formula & space group & case & method & result \\
\hline
rhombohedral C1 Sc8 Se3 Te4 & R$\bar{3}$m & - & r2SCAN & interband ε$_2$ at 3 eV 6.6; interband ε$_2$ at 5 eV 9.0 \\
Sc6Ir2In & Immm & 193Ir Mössbauer spectrum & r2SCAN & average isomer shift relative to Ir metal 2.44 mm/s \\
monoclinic Ge4 Pt2 Rh1 & C2/m & - & r2SCAN & modulus of elasticity in shear 70.1 GPa; Young's modulus of elasticity 180 GPa; ν 0.29; ρ 11 g/cc; bulk modulus B 136 GPa; universal anisotropy index A^U 0.85 \\
Ba2Sr13 & P-1 & - & r2SCAN & stiffness coefficient c$_{45}$ -0.3 GPa; stiffness coefficient c$_{46}$ 1.3 GPa; stiffness coefficient c$_{56}$ 1.4 GPa \\
UP2O6F2 & P-3m1 & - & r²SCAN+rVV10 & CBM effective mass 8.80 mₑ \\
tetragonal La5 Pt1 Te4 & I4/mmm & - & r²SCAN+rVV10 & 5d orbital population per La atom (occupied states) 2.1; La 5d-band center vs. E$_F$ (occupied states) -2.82 eV; 4f orbital population per La atom (occupied states) 0.2; La 4f-band center vs. E$_F$ (occupied states) -2.37 eV; 5d orbital population per Pt atom (occupied states) 8.9; Pt 5d-band center vs. E$_F$ (occupied states) -3.52 eV \\
tetragonal F5 Na1 O1 Rb2 Zr1 & I4mm & - & r²SCAN shifted to the HSE06 gap & photon energy hν at the 1 per micron onset of direct absorption 6.99 eV; calculated excess of the optical onset over the energy gap 0.06 eV; photon energy hν at the 10 per micron onset of direct absorption 7.82 eV; linear absorption coefficient (direct transitions, 589 nm) 0.00 per μm; limiting efficiency of a 0.5-micrometre-thick solar cell based on the direct absorption spectrum 0.0 % \\
Zn2BrCl3 & Pmm2 & - & r²SCAN+rVV10 & effective mass of electrons in the layer plane 0.35 mₑ; electron DOS mass m$_{de}$ 0.36 mₑ; effective conduction band density of states (300 K) 5.5e+18 per cm³; splitting between the lowest and second-lowest conduction bands 1.17 eV; m$_h$* 1.4 mₑ; m$_h$* (∥ layers) 0.96 mₑ \\
Cs3Ba2USe6 & C2/m & - & r²SCAN+rVV10 & CBM effective mass 8.20 mₑ \\
orthorhombic Co1 Fe2 Si1 & Pmmm & - & r2SCAN & reflectivity at 450 nm 50 %; reflectivity at 550 nm 52 %; reflectivity at 633 nm 56 %; reflectivity at 650 nm 56 % \\
monoclinic Cl6 In2 La1 Li1 & C2/m & - & r²SCAN+rVV10 & absolute value of eQV_zz/h at the lanthanum nucleus 32.9 MHz; frequency of the uppermost La NQR line 6.52 MHz; electric field gradient (EFG) V$_{zz}$ at indium nuclei -1.92 ×10²¹ V/m²; quadrupole asymmetry parameter for indium 0.79; absolute value of eQV_zz/h at the indium nucleus 35.8 MHz; frequency of the uppermost In NQR line 5.66 MHz \\
triclinic ordered GeSe$_{0.75}$S$_{0.25}$ & P$\bar{1}$ & - & r²SCAN+rVV10 & hole effective mass at 4 degrees from the direction perpendicular to the ab plane 0.62 mₑ; m$_h$* (36° from a) 1.4 mₑ; hole effective mass m$_h$* at 40° from the b* axis 1.7 mₑ \\
hexagonal Au1 La3 Se7 Sn1 & P6$_3$ & - & r²SCAN+rVV10 & hole effective mass in the ab plane 0.81 mₑ; c-axis hole mass m$_h$,c 2.4 mₑ \\
tetragonal Hf6 Mo1 Pt1 & I4/mmm & - & r2SCAN & electric field gradient (EFG) V$_{zz}$ at molybdenum nuclei -5.26 ×10²¹ V/m²; quadrupole asymmetry parameter for molybdenum 0.00; absolute value of eQV_zz/h at the molybdenum nucleus 2.80 MHz; frequency of the uppermost Mo NQR line 0.839 MHz \\
rhombohedral Mn4 Sn1 Te8 & R$\bar{3}$m & - & r²SCAN+rVV10 & nearest-neighbour bond length d(Mn–Te) 2.75 Å; nearest-neighbour bond length d(Sn–Te) 3.01 Å \\
trigonal Au2 La1 Si2 Y1 & P$\bar{3}$m1 & - & r2SCAN & ω$_p$ 2.84 eV; rms Fermi velocity ⟨v_F²⟩^(1/2) 4.42 ×10⁵ m/s; interconnect figure of merit ρλ 30.4 ×10⁻¹⁶ Ω m²; lowest Drude plasma frequency 1.69 eV; maximum plasma frequency 3.27 eV; ρ × λ (best axis) 24.4 ×10⁻¹⁶ Ω m² \\